Simulation summary

Calculations on cobalt zinc boride (Co3Zn2B2) (Cmmm, #65) (non-spin-polarized) with DFT-PBEsol yield a volume of 9.5 Å³ per atom.